Computed values

## product complex of the gas-phase ligand exchange Nb(N(CH3)2)5 + Si2H6 → NbH(N(CH3)2)4 + CH3N(CH3)SiH2SiH3, multiplicity = 1
ωB97X-D3(BJ) results
entropy at 298 K and 1 bar relative to the separated reactants: -200.3 J/(mol K)
total Hirshfeld charge on the first reactant's atoms: 0.10 e

## reaction Ni(CH2CHCH2)(Cp)* + H* → Ni(Cp)* + CH3CHCH2* on Al-terminated Ni2Al3(10-11)
r²SCAN+rVV10//rev-vdW-DF2 results
remark: this method puts whole depositions too far uphill
reaction energy (each species adsorbed separately): -3.54 eV

## 3C-silicon carbide, Mn_Si, total magnetic moment 4 μB for q = -1 and 5 μB for q = -2
HISS results
mass-weighted displacement ΔQ between the charge states (-1/-2): 0.69 amu^½ Å
largest displacement of an atom between the charge states (-1/-2): 0.08 Å

## AlH3(N(CH3)3) adsorbed on Al-terminated RuAl(100) precovered with 3.1 (Cp) per nm², simulation cell of 1.61 nm² in the surface plane
rev-vdW-DF2 results
shortest bond from adsorbate Al to surface Al: 2.73 Å
shortest bond from adsorbate Al to surface Ru: 2.96 Å
shortest bond from adsorbate H to surface Al: 1.75 Å
Al-N bond length within the adsorbate: 2.15 Å
C-N bond length within the adsorbate: 1.49 Å
longest Al-H bond length within the adsorbate: 1.80 Å